First-principles data

corundum (alumina), Cl_O–F_O pair, charge -1, spin 1/2, about C1 symmetry, nucleus: O with 4 Al at 1.83 to 2.14 Å, 3.34 Å from the atom with the most spin | HSE (remark: this charge is never the stable one) | ¹⁷O isotropic hyperfine coupling constant: -38.8 MHz | ¹⁷O anisotropic hfi parameter (A∥ − a)/2: -3.94 MHz | eQV_zz/h at the ¹⁷O nucleus: 2.98 MHz | quadrupolar asymmetry parameter ηQ: 0.47 | net spin within the atom's Voronoi cell: 0.034 electrons | PAW-sphere s spin population of the atom: 0.004 electrons
o-hafnium oxide (space group Pca2₁, No. 29), point defect In_Hf, charge +1, spin 1, about C1 symmetry, nucleus: O with 3 Hf at 2.06 to 2.15 Å, 2.73 Å from the atom with the most spin | PBEsol on HSE06 geometries (remark: a lower, rearranged state exists; the electron may be partly the host's own) | ¹⁷O isotropic hyperfine coupling constant: -2.25 MHz | ¹⁷O anisotropic hfi parameter (A∥ − a)/2: -5.96 MHz | eQV_zz/h at the ¹⁷O nucleus: 0.86 MHz | net spin within the atom's Voronoi cell: 0.075 electrons
ordered Hf₀.₅Zr₀.₅O₂ (space group Pc, No. 7), C_O–Y_Zr pair, polar orthorhombic phase, Hf and Zr in alternate (001) planes, charge 0, spin 1/2, on the O site with 2 Hf and 1 Zr at a mean 2.11 Å, about C1 symmetry, nucleus: O with 1 C at 1.42 Å, 2 Hf at 2.10 to 2.88 Å and 1 Zr at 2.19 Å, 1.42 Å from the atom with the most spin | PBEsol on HSE06 geometries (remark: this charge is never the stable one) | ¹⁷O isotropic hyperfine coupling constant: -6.22 MHz | ¹⁷O anisotropic hfi parameter (A∥ − a)/2: -23.4 MHz | eQV_zz/h at the ¹⁷O nucleus: -6.31 MHz | net spin within the atom's Voronoi cell: 0.144 electrons
monoclinic zirconia (space group P2₁/c, No. 14), point defect Co_Zr, charge +2, spin 5/2, about C1 symmetry, nucleus: O with 1 Co at 1.99 Å and 3 Zr at 2.22 to 2.67 Å, 1.99 Å from the atom with the most spin | DD-PBE0 on HSE06 geometries (remark: a lower, rearranged state exists; the ground state is unsure) | ¹⁷O isotropic hyperfine coupling constant: -6.82 MHz | ¹⁷O anisotropic hfi parameter (A∥ − a)/2: -3.53 MHz | eQV_zz/h at the ¹⁷O nucleus: -4.14 MHz | net spin within the atom's Voronoi cell: 0.101 electrons